Simulation summary

According to hybrid DFT (HSE06), interstitial-type O defect near the boundary of non-crystalline HfO₂ on non-crystalline In₃GaZn₂O₈ (0.9 Å into the amorphous HfO2 from interface 1, bonded to 2 Hf + 1 O at charge +1, bonded to 1 Hf + 1 In + 1 Zn at charge -2) (remark: one site in one model; shallow levels aren't counted) has a thermodynamically stable charge state with E_F at the valence band maximum of amorphous In₃GaZn₂O₈ of 1 e and a charge state of lowest formation energy at the conduction band minimum of amorphous In₃GaZn₂O₈ of -2 e.